Compound; Case; Theory; Remark; Site-averaged magnitude of the ⁶⁷Zn NMR quadrupolar coupling C_Q (7 such Zn sites) [MHz]; Minimum magnitude of the ⁶⁷Zn quadrupolar coupling constant C_Q over 7 sites where that atom is Zn [MHz]; Highest absolute value of C_Q(⁶⁷Zn) across 7 Zn-occupied sites [MHz]; 1σ variation over 7 Zn sites in the unsigned ⁶⁷Zn NMR quadrupolar coupling C_Q [MHz]
amorphous InGaZnO₄ generated with a cooling rate of 3 K/ps; nearest metal to an H on metal at an O vacancy holding one H (charge +1); HSE06 on r2SCAN geometries; "such values missed their lab check; a learned potential made the glass; some sites include a lasting rearrangement of the glass"; 22.8; 9.7; 31.1; 7.4